* monoclinic MgC4H4O4 [C2, #5], neutral H self-interstitial, 26-site supercell: PBEsol total magnetic moment per cell 1 Bohr magnetons, maximum site-projected spin moment 0.338 Bohr magnetons